First-principles data

According to PBEsol on rescaled r2SCAN geometries (VASP), substitutional Hf on the Si site at the I3 (T2) (0001) stacking fault in Si (space group P63/mmc) (charge 0) (remark: not checked against measurements; a lower structure may be missing) has an E_seg at the site nearest the fault plane, negative for binding of 0.626 eV and an E_seg at the most stable site near the fault, negative for binding of -0.034 eV.

According to RPBE//rev-vdW-DF2, the elementary step CH3CHO* + * → CH3CO* + H* on Pt(111) (remark: the reactant is unbound in this method, so this means little) has an activation barrier relative to the adsorbed reactant of 0.01 eV.

At the optB88-vdW//rev-vdW-DF2 level, HCOOH(ads) → COOH(ads) + H(ads) on Me-amd-precovered (3.1 nm⁻²) Ru(0001) (1.59 nm² cell, Me-amd: N,N'-dimethylacetamidinate) (remark: the same calculation in rev-vdW-DF2 missed its lab check on clean surfaces' barriers; any barrier to entering the layer is left out) shows an ETS relative to the gas-phase reactant of -0.09 eV.

According to rev-vdW-DF2, Ni(CH2CHCH2)Cp adsorbed on Ni/Si-terminated NiSi(010) (axes b < a < c) (remark: this method missed its lab check on binding energies) has an adsorption free energy in the harmonic approximation at 200 °C and 10 Pa of -1.21 eV, an adsorption free energy in the harmonic approximation at 300 °C and 10 Pa of -0.90 eV and an adsorption free energy in the harmonic approximation at 400 °C and 10 Pa of -0.59 eV.

At the transition-state theory on RPBE with r2SCAN+rVV10's prefactor level, the isolated In adatom on Os(0001) at an A step (square microfacet) (remark: the same calculation in r2SCAN+rVV10 missed its lab check on barriers) shows a per-path rate constant for hopping along the foot of the step at 25 °C of 750000 s⁻¹, a per-path rate constant for hopping along the foot of the step at 100 °C of 1.5e+07 s⁻¹, a per-path rate constant for hopping along the foot of the step at 250 °C of 4.9e+08 s⁻¹ and a per-path rate constant for hopping along the foot of the step at 400 °C of 3.3e+09 s⁻¹.

At the r2SCAN level, interstitial H near the Al2O3–GaAs(001) interface (As-terminated GaAs) (1.0 Å into the GaAs from interface 2, the lower As-terminated (001) face of GaAs against Al2O3, bonded to 1 As at charge +1, bonded to 1 As at charge -1) (remark: one site in one model; shallow levels aren't counted) shows a stable charge state at the VBM of GaAs of 1 e and a thermodynamically stable charge state at EF = E_CBM in GaAs of -1 e.

At the HSE06-D3(BJ)//r2SCAN+rVV10 level, the reaction N-H* + Al(OiPr)3 → N-Al(OiPr)2* + iPrOH (first ligand exchange) on β-Si3N4(0001) with 6.0 NH2 and 6.0 NH per nm² (1.50 nm² cell) shows an E_LUMO of the reacted slab vs. vacuum (any gas-phase product removed) of -0.82 eV.

At the RPBE level, Ir at the Cu(111)/TiN(111) coincidence interface with N-terminated TiN (one solute atom per 0.66 nm², matched at 4:3 surface cells, rotated by 30°, TiN strained by -2.4% and -2.4%) (remark: not checked against measurements; an idealized interface, with no sites tried inside the TiN) shows a segregation energy at the most stable site, relative to a substitutional site in bulk Cu (negative = favorable segregation) of -0.01 eV.

According to RPBE ΔSCF on r2SCAN+rVV10 geometries, a surface Co atom (bonded to 9 Co, and to O of the adsorbate; 0.2 Å above the adsorbate-free surface's top heavy atom; one of 2 alike) beside intact adsorbed O3 on Co(0001) (clean surface) (coverage 1.19 per nm²) (remark: its calibration, in a metal, may not carry over; at best metastable, as a reacted form is lower; about the mean of a spin-split line) has an EB(Co 2p3/2) (EF = 0, calibrated to one experimental line) of 778.37 eV.

At the HSE06 on r2SCAN geometries level, an In atom (neighbours O at 2.05, 2.08, 2.17 and 2.24 Å; H at 1.75 Å; nearest metal Ga at 3.14 Å; 1.75 Å from the defect) at an O vacancy with one H 3.4 Å away (charge -1; as H on metal; the missing O was bonded to 3 In and 1 Ga; the metals nearest to the vacant site are In at 1.5 Å, In at 2.0 Å, Ga at 2.2 Å, In at 3.3 Å and Ga at 3.6 Å) in amorphous indium gallium oxide with an atomic In:Ga ratio of 1:1 (remark: such values missed their lab check, which had only other elements; a learned potential made the glass; metals trap two of the electrons, and in HSE06 such forms are almost never as stable as charge +1) shows a quadrupole coupling constant C_Q of ¹¹⁵In of -240 MHz and an EFG asymmetry parameter η of 0.52.

According to HSE06 on r2SCAN geometries, an O atom (bonded to 1 In and 2 Ga at 1.81 to 2.25 Å) in amorphous In-Ga oxide (In:Ga = 1:5) (defect-free, quenched sample 8) (remark: such values missed their lab check; a learned potential made the glass) has a ¹⁷O quadrupolar coupling constant C_Q of 5.55 MHz.

According to HSE06, a Ca atom occupying an Al lattice site adjacent to a Ca atom occupying an Al lattice site (CaAl–CaAl) in alpha-Al2O3 (in its lowest form at each charge) (remark: the supercell may bias an open shell's anisotropy; not checked against measurements) has a lowest principal value of the defect elastic dipole, q = -1, Fermi energy at the valence-band maximum (expansion positive) of 23.4 eV, an intermediate principal value of the elastic dipole tensor (positive = expansive) for charge state -1, Fermi level at the VBM of 43.2 eV and a largest eigenvalue of the defect force-dipole tensor at charge -1, with the Fermi level at the valence band edge (positive when the defect expands the lattice) of 50.7 eV.

According to RPBE//rev-vdW-DF2, NH2NH adsorbed on Mo(110) already carrying 5.3 I adatoms per square nanometre (1.12 nm² cell) (remark: the same calculation in rev-vdW-DF2 missed its lab check on clean surfaces) has a formation energy ΔEf with respect to gaseous NH3 and H2 of 1.33 eV and an adsorption energy difference from the bare surface (positive if weaker) of 0.77 eV.

According to r2SCAN, the As vacancy at the Ga core of the Lomer edge dislocation in GaAs (space group F-43m) (Burgers vector 1/2⟨110⟩, line along ⟨110⟩, glide plane (001), core structure: 5/7 ring, one defect per 16.0 Å of line) (remark: the crystal between the cell's cores is strongly sheared) has a distance r from the core center, most stable site, charge state +1 of 3.4 Å and a ΔV/V (Voronoi) of its most favorable site in the clean core (q = +1) of -6.0 %.

At the r2SCAN level, a Zn atom (bonded to 5 O; 3.46 Å from the defect) at an O vacancy (charge 0; the missing O was bonded to 2 In and 1 Zn; nearest metals Zn at 1.3 Å, In at 2.1 Å, In at 2.2 Å, Ga at 2.9 Å and Ga at 3.0 Å) in amorphous InGaZnO_x (In/Ga/Zn molar ratio 2/1/3) (remark: not checked against measurements; a learned potential made the glass; with the core hole its sign may differ) shows an initial-state contribution to the Zn 1s binding energy shift from the average over Zn atoms in the defect-free film of -0.24 eV and a Zn 1s BE shift (initial state only, same atom, defective minus pristine) of 0.05 eV.

According to r2SCAN, a Sn atom occupying a Hf lattice site adjacent to Li at an interstitial site (Sn_{Hf}–Li_{i}) in monoclinic HfO2 (space group P21/c) (net spin 1 μB at charge 0 and 0 μB at charge -1, in a metastable form at charge 0) (remark: one charge is never the lowest (negative U); such energies were too low in their lab check) has a vertical emission energy for radiative capture of an electron by the defect in charge state 0 of 0.26 eV and a vertical photoionisation energy for electron release from charge state -1 of 2.37 eV.

At the DD-RSH-CAM level, Co on Ti's site in rutile TiO2 (space group P42/mnm) shows a nearest-neighbour Co–O distance, charge state +1 of 1.93 Å, a Co displacement from the ideal lattice site, charge state +1 of 0.00 Å, a nearest-neighbour Co–O distance, charge state 0 of 1.92 Å, a Co displacement from the ideal lattice site, charge state 0 of 0.05 Å, a nearest-neighbour Co–O distance, charge state -2 of 2.07 Å and a Co displacement from the ideal lattice site, charge state -2 of 0.00 Å.

At the LAK with a full core hole on r2SCAN geometries level, an O atom (neighbours Ga at 1.84 Å (which has 4 O), Zn at 1.92 Å (5 O), Zn at 2.02 Å (4 O), Zn at 2.18 Å (4 O)) in amorphous gallium zinc oxide with an atomic Ga:Zn ratio of 2:1 (defect-free, quenched sample 6, 1 eV broadening, energy scale calibrated to ZnO's measured peak) (remark: such values missed their lab check; a learned potential made the glass) shows a X-ray absorption peak energy Ep (O K edge, 5th of 5 peaks) of 545.3 eV.

At the harmonic transition-state theory on rev-vdW-DF2 level, the dissociation of adsorbed CH3CH2OH into adsorbed CH3CHOH and H on Rh(111) at an EtCp precoverage of 1.9 nm⁻² (1.57 nm² cell) (remark: this method missed its lab check on clean surfaces' barriers; any barrier to entering the layer is left out) shows a log10 of the reactive uptake coefficient at 300 °C, excluding site blocking by the layer of -3.4.

At the r2SCAN+rVV10 level, the reaction GeH3SiH3(g) → GeH3* + SiH3* (dissociative adsorption) at two bonded surface atoms (bare Ge and bare Ge) on otherwise H-covered Ge(110) (1.36 nm² cell) shows a ZPE(TS) − ZPE(adsorbed state) of -0.05 eV, a ZPE correction to the apparent activation barrier, measured from the separated reactants of -0.04 eV and a zero-point energy correction to the adsorption energy before reaction of 0.01 eV.

According to ωB97X-D3(BJ), the transition state for the gas-phase silylation reaction RhCl(PF3)2 + SiHCl3 → Rh(SiCl3)(PF3)2 + HCl (singlet path, step 2 of 2) has a hydrogen–chlorine distance for the bond that the reaction forms of 1.61 Å and a Mayer bond order for the hydrogen–chlorine bond established in the course of the reaction of 0.43.

At the DD-r2SCAN level, an O atom occupying a N lattice site adjacent to H at an interstitial site (O_{N}–H_{i}) in wurtzite AlN (space group P63mc) (net spin 0 μB at charge +2 and 1 μB at charge +1, in a metastable form at charge +2) (remark: one charge is never the lowest (negative U); the pair isn't bound at some charges) shows a mass-weighted structural difference ΔQ = (Σ mi ΔR_i²)^½ between charge states +2 and +1 of 1.94 amu^½ Å and a largest shift in atomic position between the relaxed +2 and +1 charge states of 1.02 Å.

According to DD-RSH-CAM, Ta at an interstitial site (Ta_{i}) in Ga3AlP4 (space group P-43m) (an ordered alloy) (remark: a lower state may be missing; this method missed its lab check on levels) has an emission FWHM at 300 K for electron capture in charge state +2 of 0.22 eV.

According to BEEF-vdW on rev-vdW-DF2 geometries, an ordered monolayer of the phosphonic acid C8H19O3P (R-PO(OH)2 → RPO3* + H2, R = octyl) on unmodified RuAl (110) surface (3.19 molecules per nm², 2 per cell) (remark: not checked against measurements; r2SCAN+rVV10's magnetism here may be an artefact) has a substrate workfunction (WF) before SAM deposition of 4.91 eV.

According to r2SCAN+rVV10, the reaction O-SiHCl2* + OH → O-SiCl2* + H2O (hydrogen abstraction by a radical; following O-H* + SiHCl3 → O-SiHCl2* + HCl; the grafted Si is bonded to one O of the surface) on α-cristobalite SiO2(101) with a single-silanol density of 4.9 nm⁻² (1.63 nm² cell) has a net change over the step in the simulation cell's out-of-plane dipole (positive outwards, initial surface to final surface, any gas-phase product removed) of -0.03 e Å.

According to PBE0-D3(BJ)/SMD//B3LYP-D4, Ge–Si bond cleavage in GeH2(SiH3)-SiH3 (a cluster model of SiGe) by HF2⁻ in aqueous solution (1 further explicit water, etchant at 1 mol/L, direct path with no adduct) (remark: this method missed its lab check; with so few waters the separated reactants lie too high, so the etchant seems too reactive) has a ΔG of the reactant complex vs. separated reactants (25 °C) of 34.4 kJ mol⁻¹, a Gibbs energy of the transition state relative to the separated reactants (Si-F forms, Ge-F forms, Ge-Si breaks and H transfer, 25 °C) of 162.5 kJ/mol and a Gibbs energy ΔG of the post-reactive complex relative to the reactants at infinite separation (25 °C) of 45.2 kJ mol⁻¹.

At the r2SCAN+rVV10 level, P42/nmc HfO2 containing 3.12 cation% Sr, compensating O vacancies on 1.56% and further uncompensated O vacancies on 3.12% of the O sites (stress-free, one quasi-random Hf31SrO61 cell) (remark: this method missed its lab check; the tetragonal cell is distorted, and is tetragonal only on average) shows a relative energy (polar Pca2_1 phase = 0) of 37.1 meV per formula unit.

According to rev-vdW-DF2, adsorbed CH3O on the Si-terminated (10-12) surface of NbSi2 at a preadsorbed Si coverage of 15.6 atoms nm⁻² (1.53 nm² cell) (remark: the surface itself rearranges; the layer rearranges into a lower form than its reference; an adsorbed state may be short-lived; the layer has a lower arrangement that the search missed; the layer is metastable) has a net adsorbate charge (Bader partitioning of the electron density) of -0.80 e, a Δφ on adsorption of -0.28 eV and a highest adsorbate normal-mode frequency (harmonic approximation) of 3024 cm⁻¹.

According to ωB97M-V//r2SCAN+rVV10, the reaction Sc(CH3COO)* + F* + CH3COOH(g) → Sc(CH3COO)2* + HF(g) at a top Sc atom (originally bonded to 5 F) on ScF3(100) at its fivefold site (1.62 nm² cell) (remark: not checked against measurements; a state may be metastable; includes a rearrangement of the surface) has an energy change on ligand uptake of -0.27 eV.

According to ωB97X-D3(BJ), the gas-phase oxidative addition WCp2 + N2H4 → W(NH2)2Cp2 has a Hirshfeld partial charge on the W atom of the first reactant of 0.20 e, a r_N–N (reacting bond, reactant 2) of 1.42 Å, a N-N Mayer bond order (reacting bond, second reactant) of 1.08 and a q_Hirshfeld(N) at the reaction site in reactant 2 of -0.23 e.

At the r2SCAN + one-dimensional multiphonon theory with HSE06 coupling level, a Hf atom occupying an In lattice site adjacent to a W atom occupying an In lattice site (HfIn–WIn) in InGaZnO4 (space group P2/m) (with its cations ordered, on the In site with 6 O neighbours at a mean 2.19 Å and the In site with 6 O neighbours at a mean 2.19 Å, net spin 1 μB at charge +3 and 2 μB at charge +2, in a metastable form at charge +3) (remark: the pair isn't bound at some charges; the repulsion is overstated; such values missed their lab check badly, and real capture can be far faster) shows a direct multiphonon-emission cross section for valence-band hole capture at 300 K, q = +2 of 7e-23 cm².

At the r2SCAN level, MgF2 (space group P42/mnm) (rutile-type structure, in shear on (110) along [001], other stresses relaxed) (remark: not checked against measurements) shows an engineering shear strain γ at the ideal shear strength of 24.5 %.